gaseous Ge(OH)(iPr-amd), name: (N,N'-diisopropylacetamidinato)(hydroxo)germanium by binary-encounter-Bethe (BEB) theory on G0W0 levels//ωB97X-D3(BJ) (remark: not checked against measurements) → total electron-impact ionization cross section at 10 eV 0.672 Å², total electron-impact ionization cross section at 12 eV 1.74 Å², total electron-impact ionization cross section at 15 eV 4.83 Å², total electron-impact ionization cross section at 20 eV 12.0 Å², total electron-impact ionization cross section at 30 eV 22.3 Å², total electron-impact ionization cross section at 50 eV 30.9 Å²
gaseous InEt3, name: triethylindium by binary-encounter-Bethe (BEB) theory on G0W0 levels//ωB97X-D3(BJ) (remark: not checked against measurements) → total electron-impact ionization cross section at 10 eV 0.519 Å², total electron-impact ionization cross section at 12 eV 1.26 Å², total electron-impact ionization cross section at 15 eV 3.85 Å², total electron-impact ionization cross section at 20 eV 9.23 Å², total electron-impact ionization cross section at 30 eV 16.8 Å², total electron-impact ionization cross section at 50 eV 22.7 Å²
gaseous StBu, name: tert-butanethiyl radical by binary-encounter-Bethe (BEB) theory on G0W0 levels//ωB97X-D3(BJ) (remark: not checked against measurements) → total electron-impact ionization cross section at 10 eV 0.168 Å², total electron-impact ionization cross section at 12 eV 0.734 Å², total electron-impact ionization cross section at 15 eV 2.35 Å², total electron-impact ionization cross section at 20 eV 5.94 Å², total electron-impact ionization cross section at 30 eV 11.0 Å², total electron-impact ionization cross section at 50 eV 14.9 Å²
gaseous Ta(GeH3)Cl4, name: tetrachloro(germyl)tantalum by binary-encounter-Bethe (BEB) theory on G0W0 levels//ωB97X-D3(BJ) (remark: not checked against measurements) → total electron-impact ionization cross section at 10 eV 0.0632 Å², total electron-impact ionization cross section at 12 eV 0.513 Å², total electron-impact ionization cross section at 15 eV 3.57 Å², total electron-impact ionization cross section at 20 eV 9.55 Å², total electron-impact ionization cross section at 30 eV 17.0 Å², total electron-impact ionization cross section at 50 eV 22.3 Å²
gaseous Rh(hfac), name: (hexafluoroacetylacetonato)rhodium by binary-encounter-Bethe (BEB) theory on Hartree-Fock orbitals with an ωB97M-V threshold (remark: not checked against measurements; a ground state's spin is unsure) → total electron-impact ionization cross section at 10 eV 0.0781 Å²
gaseous SnCl3(NEtMe), name: trichloro(ethylmethylamido)tin by binary-encounter-Bethe (BEB) theory on G0W0 levels//ωB97X-D3(BJ) (remark: not checked against measurements) → total electron-impact ionization cross section at 10 eV 0.0948 Å², total electron-impact ionization cross section at 12 eV 0.421 Å², total electron-impact ionization cross section at 15 eV 3.15 Å², total electron-impact ionization cross section at 20 eV 8.96 Å², total electron-impact ionization cross section at 30 eV 17.1 Å², total electron-impact ionization cross section at 50 eV 23.4 Å²
gaseous AsMe, name: methylarsenic by binary-encounter-Bethe (BEB) theory on G0W0 levels//ωB97X-D3(BJ) (remark: not checked against measurements) → total electron-impact ionization cross section at 10 eV 0.314 Å², total electron-impact ionization cross section at 12 eV 0.990 Å², total electron-impact ionization cross section at 15 eV 2.05 Å², total electron-impact ionization cross section at 20 eV 3.89 Å², total electron-impact ionization cross section at 30 eV 6.20 Å², total electron-impact ionization cross section at 50 eV 7.60 Å²
gaseous Se(NH2), name: amidoselenium by binary-encounter-Bethe (BEB) theory on G0W0 levels//ωB97X-D3(BJ) (remark: not checked against measurements) → total electron-impact ionization cross section at 10 eV 0.387 Å², total electron-impact ionization cross section at 12 eV 1.12 Å², total electron-impact ionization cross section at 15 eV 2.23 Å², total electron-impact ionization cross section at 20 eV 3.85 Å², total electron-impact ionization cross section at 30 eV 5.94 Å², total electron-impact ionization cross section at 50 eV 7.36 Å²
gaseous BMe3(NHMe2), name: (dimethylamine)trimethylboron by binary-encounter-Bethe (BEB) theory on Hartree-Fock orbitals with an ωB97M-V threshold (remark: not checked against measurements) → total electron-impact ionization cross section at 10 eV 0.178 Å², total electron-impact ionization cross section at 12 eV 0.809 Å², total electron-impact ionization cross section at 15 eV 2.44 Å², total electron-impact ionization cross section at 20 eV 6.71 Å², total electron-impact ionization cross section at 30 eV 13.1 Å², total electron-impact ionization cross section at 50 eV 18.4 Å²
gaseous SnEt3Cl, name: chlorotriethyltin by binary-encounter-Bethe (BEB) theory on G0W0 levels//ωB97X-D3(BJ) (remark: not checked against measurements) → total electron-impact ionization cross section at 10 eV 0.0836 Å², total electron-impact ionization cross section at 12 eV 0.974 Å², total electron-impact ionization cross section at 15 eV 3.91 Å², total electron-impact ionization cross section at 20 eV 10.2 Å², total electron-impact ionization cross section at 30 eV 18.8 Å², total electron-impact ionization cross section at 50 eV 25.2 Å²
gaseous IrBr2, name: iridium dibromide by binary-encounter-Bethe (BEB) theory on G0W0 levels//ωB97X-D3(BJ) (remark: not checked against measurements) → total electron-impact ionization cross section at 10 eV 0.0226 Å², total electron-impact ionization cross section at 12 eV 0.754 Å², total electron-impact ionization cross section at 15 eV 3.25 Å², total electron-impact ionization cross section at 20 eV 6.95 Å², total electron-impact ionization cross section at 30 eV 11.3 Å², total electron-impact ionization cross section at 50 eV 14.2 Å²
gaseous BCpCl2, name: dichloro(cyclopentadienyl)borane by binary-encounter-Bethe (BEB) theory on G0W0 levels//ωB97X-D3(BJ) (remark: not checked against measurements) → total electron-impact ionization cross section at 10 eV 0.214 Å², total electron-impact ionization cross section at 12 eV 0.769 Å², total electron-impact ionization cross section at 15 eV 3.03 Å², total electron-impact ionization cross section at 20 eV 7.61 Å², total electron-impact ionization cross section at 30 eV 14.2 Å², total electron-impact ionization cross section at 50 eV 19.4 Å²
gaseous MoCl2Br3, name: tribromodichloromolybdenum by binary-encounter-Bethe (BEB) theory on Hartree-Fock orbitals with an ωB97M-V threshold (remark: not checked against measurements; its ionization threshold is unsure) → total electron-impact ionization cross section at 10 eV 0.0554 Å², total electron-impact ionization cross section at 12 eV 0.588 Å²
gaseous Se(NEt2)(OH), name: (diethylamido)(hydroxo)selenium by binary-encounter-Bethe (BEB) theory on G0W0 levels//ωB97X-D3(BJ) (remark: not checked against measurements) → total electron-impact ionization cross section at 10 eV 0.423 Å², total electron-impact ionization cross section at 12 eV 1.20 Å², total electron-impact ionization cross section at 15 eV 3.22 Å², total electron-impact ionization cross section at 20 eV 7.66 Å², total electron-impact ionization cross section at 30 eV 14.1 Å², total electron-impact ionization cross section at 50 eV 19.4 Å²
gaseous ZnCl(Me-amd), name: chloro(N,N'-dimethylacetamidinato)zinc by binary-encounter-Bethe (BEB) theory on G0W0 levels//ωB97X-D3(BJ) (remark: not checked against measurements) → total electron-impact ionization cross section at 10 eV 0.268 Å², total electron-impact ionization cross section at 12 eV 1.03 Å², total electron-impact ionization cross section at 15 eV 3.08 Å², total electron-impact ionization cross section at 20 eV 7.39 Å², total electron-impact ionization cross section at 30 eV 13.7 Å², total electron-impact ionization cross section at 50 eV 19.4 Å²
gaseous CrO, name: chromium monoxide by binary-encounter-Bethe (BEB) theory on G0W0 levels//ωB97X-D3(BJ) (remark: not checked against measurements) → total electron-impact ionization cross section at 10 eV 0.272 Å², total electron-impact ionization cross section at 12 eV 0.694 Å², total electron-impact ionization cross section at 15 eV 1.63 Å², total electron-impact ionization cross section at 20 eV 2.90 Å², total electron-impact ionization cross section at 30 eV 4.44 Å², total electron-impact ionization cross section at 50 eV 5.73 Å²
gaseous Mn(CF3)(CO)5, name: pentacarbonyl(trifluoromethyl)manganese by binary-encounter-Bethe (BEB) theory on Hartree-Fock orbitals with an ωB97M-V threshold (remark: not checked against measurements; its ionization threshold is unsure) → total electron-impact ionization cross section at 10 eV 0.105 Å², total electron-impact ionization cross section at 12 eV 0.380 Å², total electron-impact ionization cross section at 15 eV 0.999 Å², total electron-impact ionization cross section at 20 eV 2.74 Å², total electron-impact ionization cross section at 30 eV 8.66 Å², total electron-impact ionization cross section at 50 eV 15.3 Å²
gaseous PH2(NHtBu), name: (tert-butylamino)phosphine by binary-encounter-Bethe (BEB) theory on G0W0 levels//ωB97X-D3(BJ) (remark: not checked against measurements) → total electron-impact ionization cross section at 10 eV 0.189 Å², total electron-impact ionization cross section at 12 eV 0.871 Å², total electron-impact ionization cross section at 15 eV 2.74 Å², total electron-impact ionization cross section at 20 eV 7.00 Å², total electron-impact ionization cross section at 30 eV 13.1 Å², total electron-impact ionization cross section at 50 eV 17.8 Å²
gaseous In(OMe), name: methoxoindium by binary-encounter-Bethe (BEB) theory on G0W0 levels//ωB97X-D3(BJ) (remark: not checked against measurements) → total electron-impact ionization cross section at 10 eV 0.221 Å², total electron-impact ionization cross section at 12 eV 0.915 Å², total electron-impact ionization cross section at 15 eV 1.98 Å², total electron-impact ionization cross section at 20 eV 3.94 Å², total electron-impact ionization cross section at 30 eV 6.64 Å², total electron-impact ionization cross section at 50 eV 9.11 Å²
gaseous WO(OMe), name: methoxooxotungsten by binary-encounter-Bethe (BEB) theory on G0W0 levels//ωB97X-D3(BJ) (remark: not checked against measurements) → total electron-impact ionization cross section at 10 eV 0.315 Å², total electron-impact ionization cross section at 12 eV 0.887 Å², total electron-impact ionization cross section at 15 eV 2.38 Å², total electron-impact ionization cross section at 20 eV 4.89 Å², total electron-impact ionization cross section at 30 eV 8.33 Å², total electron-impact ionization cross section at 50 eV 11.2 Å²
gaseous RhMe2, name: dimethylrhodium by binary-encounter-Bethe (BEB) theory on G0W0 levels//ωB97X-D3(BJ) (remark: not checked against measurements) → total electron-impact ionization cross section at 10 eV 0.648 Å², total electron-impact ionization cross section at 12 eV 1.75 Å², total electron-impact ionization cross section at 15 eV 3.71 Å², total electron-impact ionization cross section at 20 eV 6.99 Å², total electron-impact ionization cross section at 30 eV 11.2 Å², total electron-impact ionization cross section at 50 eV 14.2 Å²
gaseous RhBr(CO)2, name: bromodicarbonylrhodium by binary-encounter-Bethe (BEB) theory on Hartree-Fock orbitals with an ωB97M-V threshold (remark: not checked against measurements) → total electron-impact ionization cross section at 10 eV 0.0831 Å², total electron-impact ionization cross section at 12 eV 0.922 Å²
gaseous ScCl2(NHMe), name: dichloro(methylamido)scandium by binary-encounter-Bethe (BEB) theory on G0W0 levels//ωB97X-D3(BJ) (remark: not checked against measurements) → total electron-impact ionization cross section at 10 eV 0.0332 Å², total electron-impact ionization cross section at 12 eV 0.435 Å², total electron-impact ionization cross section at 15 eV 2.72 Å², total electron-impact ionization cross section at 20 eV 6.59 Å², total electron-impact ionization cross section at 30 eV 11.6 Å², total electron-impact ionization cross section at 50 eV 15.5 Å²
gaseous V(O)H2, name: dihydridooxovanadium by binary-encounter-Bethe (BEB) theory on Hartree-Fock orbitals with an ωB97M-V threshold (remark: not checked against measurements; its ionization threshold is unsure) → total electron-impact ionization cross section at 10 eV 0.0123 Å², total electron-impact ionization cross section at 12 eV 0.109 Å², total electron-impact ionization cross section at 15 eV 0.801 Å², total electron-impact ionization cross section at 20 eV 2.21 Å²